According to HISS, Zr on Al's site near the interface of amorphous ZrO2 on amorphous Al2O3 (0.8 Å into the amorphous Al2O3 from interface 1, at a site bonded to 5 O) (remark: one site in one model; includes a wider rearrangement of the stack; not converged with the cell's size; the same calculation in HSE06 missed its lab check) has a U_eff (q = 0) of 0.38 eV.
According to transition-state theory on HSE06-D3(BJ)//r²SCAN+rVV10, the etch step (*Si)2SiCl2 → the surface without it + SiCl2(g) (SiCl2 leaving; once the site has reacted with 1 HCl) on Si0.5Ge0.5(100)-(2×1):Cl (one Cl per dimer atom) (at the Si that starts bonded to Cl at 2.06, Cl at 2.07, Si at 2.36 and Si at 2.38 Å, whose 2.36 Å bond breaks, whose 2.38 Å bond breaks, 1.22 nm² cell) (remark: r2SCAN+rVV10 missed its lab check on barriers; a lower path may exist; includes the strain of a crowded layer; one random arrangement of the alloy; other bonds change too; the products lie above the transition state) has a log (base 10) of the elementary rate constant for barrier crossing, in 1/s, at a temperature of 25 °C of -26.8, a log (base 10) of the elementary rate constant for barrier crossing, in 1/s, at a temperature of 250 °C of -9.4 and a log (base 10) of the elementary rate constant for barrier crossing, in 1/s, at a temperature of 600 °C of -0.1.
At the ωB97M-V//r²SCAN+rVV10 level, acetylacetone (enol) adsorbed on hydroxylated MgO(111), with 13.1 bridging OH per nm² (coverage 1.09 per nm², reacted: split into C5H7O2 (unbound) and H (on O), 1 O-H bond opened) (remark: not checked against measurements; other products may be lower) shows a ΔE_ads, reactive, from the gas phase (exothermic < 0) of -0.69 eV.
At the LAK on r²SCAN geometries level, an O atom (bonded to 1 In and 3 Zn at 1.95 to 2.12 Å) in amorphous In-Ga-Zn oxide (In:Ga:Zn = 1:4:1) (defect-free, quenched sample 4) (remark: such values missed their lab check; a learned potential made the glass) shows a ¹⁷O NMR quadrupolar coupling parameter C_Q of 2.02 MHz.
According to ωB97X-D3(BJ), gaseous Sc(NMe2)2(OH) (name: bis(dimethylamido)(hydroxo)scandium) has a central atom–ligand distance d(Sc–N) of 1.996 Å, a r(Sc-O) of 1.890 Å, an angle subtended at Sc by two N atoms of 122 degrees and a ∠N–Sc–O of 119 degrees.
According to PBE0-D3(BJ)//ωB97X-D3(BJ), gas-phase negative ion formation via e⁻ + WF5(NiPr2) → WF4(NiPr2)⁻ + F (remark: not checked against measurements) has a thermochemical threshold at 0 K of 2.98 eV.
At the one-shot HSE06 on r²SCAN+rVV10 orbitals and geometries level, a vacuum-separated Hf0.5Zr0.5O2 (-111) slab containing 6 cation layers and constructed from the monoclinic structure (space group P21/c) (Hf and Zr in alternate planes, bare, doped with 1 Y for Hf and 1 interstitial H per 44 Å² cell, dopants in the outermost cation layer) (remark: the same calculation in r2SCAN+rVV10 missed its lab check) shows an Y segregation energy relative to the slab centre (negative if favourable) of -1.770 eV per Y.
At the binary-encounter-Bethe (BEB) theory on G0W0 levels//ωB97X-D3(BJ) level, gaseous AlCl3 (name: aluminium trichloride) (remark: not checked against measurements) shows a Maxwellian electron-impact ionization rate coefficient at T_e = 2 eV of 1.6e-16 m³/s, a Maxwellian electron-impact ionization rate coefficient at T_e = 3 eV of 1.9e-15 m³/s, a Maxwellian electron-impact ionization rate coefficient at T_e = 5 eV of 1.5e-14 m³/s and a Maxwellian electron-impact ionization rate coefficient at T_e = 10 eV of 8.5e-14 m³/s.